Calculated properties

| Crystal | Space group | Functional | Mean linear thermal expansion at 300 K in the full quasi-harmonic approximation by HSE06 [10⁻⁶/K] |
|---|---|---|---|
| PdTl | P63/mmc | fully quasi-harmonic phonons in HSE06 (with r²SCAN's k-mesh correction) | 18.4 |
| barium scandium oxide Ba2Sc2O5 | #55 | fully quasi-harmonic phonons in HSE06 (with r²SCAN's k-mesh correction) | 11.8 |
| platinum hafnium oxide PtHfO4 | #74 | fully quasi-harmonic phonons in HSE06 (with r²SCAN's k-mesh correction) | 3.1 |
| Hf2 N2 O19 Sc4 Si6 | #12 | fully quasi-harmonic phonons in HSE06 (with r²SCAN's k-mesh correction) | 2.4 |